Calculated properties

[GGA-PBE] Cd5 S2 Se2 Te1 in I-4m2, gallium-for-cadmium substitution (Ga_Cd) (next to 2 Se and 2 Te), 20% Ga: calculated occupied-unoccupied gap = 0.000 eV
[HSE03] TlInP2 in Cm, under -2% of biaxial strain in the (11-20) plane ({110} on the underlying cubic axes) (remark: doubtful: the step to a band edge, which was taken from another method's bands, may not hold here): calculated occupied-unoccupied gap = 0.086 eV